First-principles data

| Formula | Space group | System | Theory | Remark | Result |
|---|---|---|---|---|---|
| AlAs | - | H migration by the interstitial mechanism, zinc-blende, charge -1 | CCSD(T) embedded in RPA+ | The region's orbitals weren't clearly set apart from the rest in both structures, so the two regions may not be alike | barrier to long-range migration in 3D 1.29 eV |
| orthorhombic magnesium orthoborate | Pnnm, #58 | O-site Cl, Wyckoff position 8h (0.2, 0.7, 0.36) | r2SCAN with HSE06 band edges | - | ZPL position for hole capture by a center of charge -1 4.78 eV; E_rel (h⁺ capture at q = -1) 1.99 eV; average phonon energy for hole capture in charge state -1 114 meV; S (Huang–Rhys, lower bound) for h⁺ capture at q = -1 17.4; classical barrier for nonradiative hole capture in charge state -1 0.98 eV; emission maximum assuming radiative hole capture by a center of charge -1 2.79 eV |